Simulation summary

We ran r2SCAN+rVV10 on a surface Ti atom (bonded to 8 Si, and to F of the adsorbate; level with the adsorbate-free surface's top heavy atom) beside intact adsorbed SiF2 on bare TiSi2 (001) substrate (C54 phase) (surface coverage 0.64 nm⁻²) (remark: the thin slab distorts; the surface is metastable, as it has a lower form; a bond of the surface opens) and found that its minimum Ti–Si bond length is 2.57 angstrom, its d_max(Ti–Si) is 3.01 angstrom and its length of the Ti-F bond to the adsorbed species is 2.14 angstrom.